Calculated properties

Co2AgCu (I4/mmm), (100) surface, slab thickness = 7.1 Å
functional: PBEsol
electronic DOS in a window of about ±0.2 eV centered on the Fermi energy: 1.121 states/eV per atom
spin polarization near EF: -76.93 %
highest spin magnetic moment among all atomic sites: 1.879 μ_B

AuCu3In (Imma), (100) surface, 8.2 Å film
functional: GAM
electronic DOS in a window of about ±0.2 eV centered on the Fermi energy: 0.334 states/eV per atom

Mg3Pd2In (P4/mmm), (110) surface, slab thickness = 8.7 Å
functional: vdW-DF3-opt1
electronic DOS in a window of about ±0.2 eV centered on the Fermi energy: 0.493 states/eV per atom

V4WRu (Cmmm)
functional: HSE06
electronic DOS in a window of about ±0.2 eV centered on the Fermi energy: 0.392 states/eV per atom

V5RhPt4 (P4/mmm)
functional: PBEsol
electronic DOS in a window of about ±0.2 eV centered on the Fermi energy: 0.777 states/eV per atom

HfTi2VSe8 (P2/m), sheet, 1 layer
functional: r2SCAN+D3(BJ)
electronic DOS in a window of about ±0.2 eV centered on the Fermi energy: 0.245 states/eV per atom
spin polarization near EF: 66.89 %
highest spin magnetic moment among all atomic sites: 1.386 μ_B

YbPdBi (F-43m), (110) surface, 11.7 Å film
functional: HSE06
remark: doubtful
electronic DOS in a window of about ±0.2 eV centered on the Fermi energy: 0.559 states/eV per atom

OsAl (Pm-3m)
functional: optB88-vdW
electronic DOS in a window of about ±0.2 eV centered on the Fermi energy: 0.658 states/eV per atom
average Fermi velocity: 6.889 10⁵ m/s